DFT results

thortveitite-type In2Ge2O7 (C2/m), neutral vacancy on the O sublattice (site 2 of 3), 33-atom cell by PBE -> average displacement of first-nearest-neighbor atoms away from the defect site -0.403 Å, displacement d_max of the most displaced host atom 0.404 Å
beta-WSi2, neutral vacancy on the W sublattice, 27-atom cell by PBEsol -> average displacement of first-nearest-neighbor atoms away from the defect site -0.059 Å, displacement d_max of the most displaced host atom 0.124 Å
Pt2AgZn (Pmmm), neutral vacancy on the Pt sublattice, under +1% of biaxial strain in the (100) plane ({100} on the underlying tetragonal axes), 32-atom cell by PBEsol -> average displacement of first-nearest-neighbor atoms away from the defect site -0.036 Å, displacement d_max of the most displaced host atom 0.149 Å
In3AlN4 (P3m1), neutral In vacancy (site 3 of 3), 32-atom cell by r2SCAN -> average displacement of first-nearest-neighbor atoms away from the defect site 0.172 Å, displacement d_max of the most displaced host atom 0.302 Å
Li2TaNbO6 (R3), neutral Nb vacancy, 40-atom cell by PBEsol -> average displacement of first-nearest-neighbor atoms away from the defect site 0.276 Å, displacement d_max of the most displaced host atom 0.668 Å
ordered Mg0.5Hg0.5Se (P3m1), neutral Se-on-Hg antisite, 36-atom cell by LDA -> average displacement of first-nearest-neighbor atoms away from the defect site 0.059 Å, displacement d_max of the most displaced host atom 0.109 Å
ordered In0.5Ga0.5Se0.75Te0.25 (P3m1), neutral vacancy on the In sublattice (next to 1 Ga and 3 Te), 32-atom cell by PBE+D3(BJ) -> average displacement of first-nearest-neighbor atoms away from the defect site -0.259 Å, displacement d_max of the most displaced host atom 1.937 Å
MgZn5O6 (P3m1), neutral Mg-on-Zn antisite (site 5 of 5), 36-atom cell by r2SCAN -> average displacement of first-nearest-neighbor atoms away from the defect site -0.015 Å, displacement d_max of the most displaced host atom 0.021 Å
ordered Sb2S1.5Se1.5 (Pm), neutral vacancy on the Sb sublattice (next to 3 S and 3 Se), 40-atom cell by r²SCAN+D3(BJ) -> average displacement of first-nearest-neighbor atoms away from the defect site -0.247 Å, displacement d_max of the most displaced host atom 1.952 Å
ordered WSe1.5Te0.5 (P3m1), neutral Se-on-W antisite (next to 6 Se), 24-atom cell by PBE+D3(BJ) -> average displacement of first-nearest-neighbor atoms away from the defect site 0.087 Å, displacement d_max of the most displaced host atom 0.173 Å
SnSi2Ge3 (P3m1), neutral vacancy on the Si sublattice (site 2 of 2), 24-atom cell by r2SCAN -> average displacement of first-nearest-neighbor atoms away from the defect site -0.063 Å, displacement d_max of the most displaced host atom 0.327 Å
ordered SbTe0.5Se0.5 (P3m1), neutral vacancy on the Sb sublattice (site 1 of 6), 36-atom cell by PBE+D3(BJ) -> average displacement of first-nearest-neighbor atoms away from the defect site 0.072 Å, displacement d_max of the most displaced host atom 0.182 Å
In2Ga3Al2As7 (P1), neutral vacancy on the As sublattice (next to 2 Ga and 2 In), 28-atom cell by PBEsol -> average displacement of first-nearest-neighbor atoms away from the defect site -0.265 Å, displacement d_max of the most displaced host atom 0.913 Å
BiSb5S4Te5 (P1), neutral vacancy on the Sb sublattice (site 3 of 5), 30-atom cell by r²SCAN+D3(BJ) -> average displacement of first-nearest-neighbor atoms away from the defect site -0.025 Å, displacement d_max of the most displaced host atom 0.755 Å
ordered Hf0.5Zr0.5O2 (P-4m2), neutral vacancy on the Hf sublattice, 24-atom cell by PBE -> average displacement of first-nearest-neighbor atoms away from the defect site 0.112 Å, displacement d_max of the most displaced host atom 0.205 Å
InGa2Sb3 (P3m1), neutral Ga-on-In antisite, 24-atom cell by PBE -> average displacement of first-nearest-neighbor atoms away from the defect site -0.115 Å, displacement d_max of the most displaced host atom 0.141 Å